First-principles data

When Mg3As2 [Pn-3m] is calculated with WC, the calculated lowest direct bandgap is 0.571 eV. In the lab, Mg3As2 (cubic, Ia-3) shows a band gap of 2.6 eV.
We ran DFT (r2SCAN) on MoB2 [P6_3/mmc] (+2.25% uniaxial strain along [1-100], other dimensions held) and found that its electronic DOS in a window of about ±0.4 eV centered on the Fermi energy is 0.275 states/eV per atom, its strain energy E_s is 8.163 meV/atom and its uniaxial tensile stress (negative in compression) is 12.52 GPa.